When Ni8 Sc3 Sn1 (P3m1, No. 156) is calculated with DFT (r2SCAN), the average QTAIM charge of Sc is 1.53 e, the average QTAIM charge of Ni is -0.58 e and the average QTAIM charge of Sn is 0.05 e. We ran DFT (r2SCAN) on Rb2MgH3F (Immm) and found that its effective hole mass parallel to a is 0.81 mₑ, its b-axis hole effective mass is 2.7 mₑ and its hole effective mass along the c axis is 25 mₑ. When Bi1 Ca2 (P4/nmm, No. 129) is calculated with r2SCAN+rVV10, the mean Ca Bader volume is 17.3 Å^3 and the mean Bi Bader volume is 58.4 Å^3. We ran r2SCAN + spin-orbit coupling on Cs2 I6 Li1 Sc1 (P-3m1, No. 164) and found that its VB spin splitting is 0.00 meV, its VB spin-splitting coefficient α is 0.00 eV Å, its CB spin splitting is 0.00 meV and its conduction-band spin-splitting coefficient α is 0.00 eV Å. When Ag2 Co2 S6 U1 (C2/m, No. 12) is calculated with DFT (r2SCAN), the free-carrier plasma frequency is 1.25 eV, the root-mean-square Fermi velocity is 2.59 ×10⁵ m/s, the ρ0 × λ is 89.4 ×10⁻¹⁶ Ω m², the lowest plasma frequency ωp is 0.82 eV, the ωp,max is 1.72 eV and the ρλ product along the best axis is 52.1 ×10⁻¹⁶ Ω m². We ran r2SCAN+U+rVV10 on Ba1 Cr1 F8 Sn2 (P-1, No. 2) and found that its average QTAIM charge of Ba is 1.75 e, its average QTAIM charge of Cr is 1.53 e, its average QTAIM charge of Sn is 1.59 e and its average QTAIM charge of F is -0.81 e. When Cl8 Na1 Sc3 (R-3m, No. 166) is calculated with r2SCAN+rVV10, the free-carrier plasma frequency is 1.68 eV, the root-mean-square Fermi velocity is 3.22 ×10⁵ m/s, the ρ0 × λ is 57.1 ×10⁻¹⁶ Ω m², the lowest plasma frequency ωp is 0.06 eV, the ωp,max is 2.05 eV and the ρλ product along the best axis is 38.1 ×10⁻¹⁶ Ω m². When Sc2MoB6 (P6/mmm) is calculated with DFT (r2SCAN), the mean Sc Bader volume is 8.8 Å^3, the mean Mo Bader volume is 13.1 Å^3 and the mean B Bader volume is 8.9 Å^3. When PbLuCuS3 (Cmcm) is calculated with DFT (r2SCAN), the V/N is 21 Å³ per atom. When B6 Fe1 O18 Sr6 Y1 (R-3, No. 148) is calculated with r2SCAN+U, the valence-band hole effective mass within the ab plane is 15 mₑ and the hole effective mass along the c axis is 7.2 mₑ. When F1 Sb1 Se1 (P3m1, No. 156) is calculated with r2SCAN+rVV10, the B is 27.0 GPa. When O4 Pb1 Rb1 V1 (P21/m, No. 11) is calculated with DFT (r2SCAN), the band gap Eg neglecting spin-orbit coupling (r2SCAN) is 3.83 eV. When Pd8 Sn2 Te1 (I4/mmm, No. 139) is calculated with DFT (r2SCAN), the electronic density of states at the Fermi level N(EF) is 0.40 per eV per atom. When As1 Fe8 (I4/mmm, No. 139) is calculated with DFT (r2SCAN), the Fe 3d contribution to N(EF) in states per eV per Fe atom is 0.55, the As 4s contribution to N(EF) in states per eV per As atom is 0.038 and the As 4p contribution to N(EF) in states per eV per As atom is 0.26. We ran DFT (r2SCAN) on In4AsS3 (I4/mmm) and found that its mean In Bader volume is 19.1 Å^3, its mean As Bader volume is 26.4 Å^3 and its mean S Bader volume is 25.2 Å^3. When As2 Pd7 Zr1 (I4/mmm, No. 139) is calculated with DFT (r2SCAN), the mean Zr Bader volume is 12.6 Å^3, the mean Pd Bader volume is 17.4 Å^3 and the mean As Bader volume is 15.1 Å^3.